DFT results

compound & space group & system & functional & remark & result \\
\hline
zinc aluminum tin nitride (ZnAl6SnN8) & #6 & O_N (site 4 of 6), 1 in 16 & GGA-PBE & - & cell spin magnetic moment 0.923 μB; maximum site-projected spin moment 0.239 μB \\
zirconia & #29 & neutral v_Zr, 24-atom cell & r²SCAN & - & cell spin magnetic moment 4 μB; maximum site-projected spin moment 0.850 μB \\
Ge3Si11 & #8 & neutral v_Ge (site 3 of 3), 56-atom cell & LAK & - & cell spin magnetic moment 0.000 μB; maximum site-projected spin moment 0.000 μB \\
magnesium platinum oxide (Mg2PtO4) & #74 & Ag_Mg (4-fold site), 1 in 8 & GGA-PBE & doubtful: the moment doesn't fit the electron count, so bands are partly filled on this k-mesh & cell spin magnetic moment 0.871 μB; maximum site-projected spin moment 0.227 μB \\
wurtzite CuI & P63mc & Zn substituting for Cu, 1 in 18 & LAK & doubtful & cell spin magnetic moment 0.999 μB \\
iron aluminum fluoride (FeAl2F9) & #164 & Sn_Al, 16.7% Sn & WC & - & cell spin magnetic moment 14 μB; maximum site-projected spin moment 4.059 μB \\
Sc2YInAl2N6 & P1 & neutral Sc vacancy (site 2 of 2), 36-atom cell & r2SCAN+D3(BJ) & - & cell spin magnetic moment 3 μB; maximum site-projected spin moment 0.578 μB \\
In2Al2P3As & #1 & neutral v_As, under +0.5% of biaxial strain in the (001) plane (on the ordered crystal's own axes), 32-atom cell & GGA-PBEsol & - & cell spin magnetic moment 1 μB; maximum site-projected spin moment 0.094 μB \\
CuInSe2 & P3m1 & neutral Se vacancy (next to 1 Cu and 3 In), 36-atom cell & GGA-PBE & doubtful & cell spin magnetic moment 0.370 μB; maximum site-projected spin moment 0.023 μB \\
monoclinic GaAlO3 & - & Ti_Ga, 16.7% Ti & LDA & - & cell spin magnetic moment 0.958 μB; maximum site-projected spin moment 0.938 μB \\
indium gallium aluminum nitride (In6GaAlN8) & #156 & neutral v_In (site 2 of 2), 32-atom cell & GGA-PBEsol & - & cell spin magnetic moment 2.988 μB; maximum site-projected spin moment 0.498 μB \\
Sc3AlN4 & R-3m & neutral Al vacancy, 32-atom cell & LDA & doubtful & cell spin magnetic moment 0.312 μB; maximum site-projected spin moment 0.035 μB \\
MgZnGe2O6 & #146 & neutral Mg_Ge (site 2 of 2), 40-atom cell & PBEsol+D3(BJ) & - & cell spin magnetic moment 2 μB; maximum site-projected spin moment 0.196 μB \\
PbSiC2 & #156 & neutral v_Pb (site 2 of 3), 36-atom cell & GGA-PBE & doubtful: the moment doesn't fit the electron count, so bands are partly filled on this k-mesh & cell spin magnetic moment 2.25 μB; maximum site-projected spin moment 0.530 μB \\
rutile zinc fluoride & #136 & Au_Zn, 1 in 8 & r2SCAN+rVV10 & - & cell spin magnetic moment 1 μB; maximum site-projected spin moment 0.669 μB \\
WMoSe3Te & #156 & Sb_Mo, 1 in 4 & PBE+D3(BJ) & doubtful & cell spin magnetic moment 0.186 μB; maximum site-projected spin moment 0.045 μB \\
beta-cristobalite SiO2 & I-42d & N substituting for O, 1 in 16 & r²SCAN & - & cell spin magnetic moment 1 μB; maximum site-projected spin moment 0.549 μB \\
GeSi2N4 & #11 & neutral v_Ge, 28-atom cell & PBE+D3(BJ) & - & cell spin magnetic moment 4 μB; maximum site-projected spin moment 0.936 μB \\
copper cadmium tin telluride (Cu2CdSnTe4) & #121 & Pd_Cu, 1 in 8 & PBEsol0 & doubtful & cell spin magnetic moment 3 μB \\
manganese aluminum telluride (MnAl2Te4) & #42 & Cr_Mn, 1 in 4 & GGA-PBEsol & - & cell spin magnetic moment 1 μB; maximum site-projected spin moment 4.096 μB \\
cubic perovskite cesium manganese fluoride & - & Al_Mn, 1 in 6 & GGA-PBEsol & doubtful: the moment doesn't fit the electron count, so bands are partly filled on this k-mesh & cell spin magnetic moment 4.414 μB; maximum site-projected spin moment 4.065 μB \\
lithium zinc chloride (Li6ZnCl8) & #225 & neutral v_Cl (6-fold site), 30-atom cell & GGA-PBE & - & cell spin magnetic moment 1 μB; maximum site-projected spin moment 0.236 μB \\
indium gallium aluminum arsenide (InGa2AlAs4) & #115 & Cd_In, 1 in 4 & r²SCAN & doubtful & cell spin magnetic moment 0.307 μB; maximum site-projected spin moment 0.033 μB \\
yttrium silver oxide (YAgO2) & #194 & Cl_O, 1 in 16 & r²SCAN & - & cell spin magnetic moment 0.998 μB; maximum site-projected spin moment 0.118 μB \\